Simulation summary

| formula | system | theory | remark | result |
|---|---|---|---|---|
| α-cristobalite SiO2(101) with 4.9 OCH3 per nm² | recoil ejection of O from the surface, kick along the outward normal to the O atom, which has 2 O-Si bonds to the surface and lies 3.31 Å below the highest atom, 1.63 nm² cell at 0 K, one trajectory after a recoil of 12.02 eV | r2SCAN molecular dynamics | - | O height change z(4.59 fs) − z(0) 0.54 Å; O height change z(9.95 fs) − z(0) 1.07 Å; O height change z(17.44 fs) − z(0) 1.58 Å; O height change z(26.44 fs) − z(0) 2.02 Å; O height change z(39.94 fs) − z(0) 2.52 Å; O height change z(56.44 fs) − z(0) 3.01 Å |
| reconstructed bare monoclinic ZrO<sub>2</sub>(001) | recoil ejection of O from the surface, 10.22 eV O recoil perpendicular to and away from the surface, outermost site, 2 O–Zr surface bonds, cell area 1.07 nm², 0 K, one run | r2SCAN molecular dynamics | - | O height change z(4.99 fs) − z(0) 0.54 Å; O height change z(10.82 fs) − z(0) 1.07 Å; O height change z(16.99 fs) − z(0) 1.50 Å; O height change z(26.04 fs) − z(0) 2.03 Å; O height change z(37.22 fs) − z(0) 2.55 Å; O height change z(50.97 fs) − z(0) 3.07 Å |
| rearranged form of fluorinated wurtzite ZnO(10-10), with F | recoil ejection of O from the surface, θ = 25° from the outward normal, φ random over open azimuths, O with 3 O-Zn surface bonds sitting 1.73 Å beneath the highest atom, E<sub>R</sub> = 7.681 eV, 1.34 nm² cell, T = 0 K, one trajectory | r2SCAN molecular dynamics | - | O height change z(6.72 fs) − z(0) 0.57 Å; O height change z(13.41 fs) − z(0) 1.05 Å; O height change z(22.23 fs) − z(0) 1.51 Å; O height change z(35.85 fs) − z(0) 2.01 Å; O height change z(55.68 fs) − z(0) 2.52 Å; O height change z(81.44 fs) − z(0) 3.04 Å |
| amorphous Al<sub>2</sub>O<sub>3</sub> with fluorine, reconstructed | recoil ejection of O from the surface, T = 0 K, cell area A = 1.11 nm², E<sub>recoil</sub> = 12.66 eV, outward and ⊥ surface, O bound to 3 substrate Al atoms, height −1.41 Å relative to the topmost atom, single trajectory | r2SCAN molecular dynamics | a learned potential made the glass | O height change z(58.94 fs) − z(0) 3.57 Å |
| initially bare TiN(100), then modified (N replaced by O: 1.4 per nm²) | recoil ejection of O from the surface, kick along the outward normal to the O atom, which has 5 O-Ti bonds to the surface and lies 0.14 Å below the highest atom, 0.71 nm² cell at 0 K, one trajectory after a recoil of 8.929 eV | r2SCAN molecular dynamics | - | O height change z(55.32 fs) − z(0) 3.55 Å; O height change z(71.9 fs) − z(0) 4.08 Å |
| fluorinated bixbyite In2O3(111), with 10.1 F per nm² | recoil ejection of O from the surface, T = 0 K, cell area A = 1.78 nm², E<sub>recoil</sub> = 8.522 eV, outward and ⊥ surface, O bound to 4 substrate In atoms, height −2.36 Å relative to the topmost atom, single trajectory | r2SCAN molecular dynamics | - | O height change z(5.37 fs) − z(0) 0.54 Å; O height change z(11.05 fs) − z(0) 1.07 Å; O height change z(16.34 fs) − z(0) 1.52 Å; O height change z(24.33 fs) − z(0) 2.04 Å; O height change z(35.29 fs) − z(0) 2.57 Å; O height change z(49.17 fs) − z(0) 3.08 Å |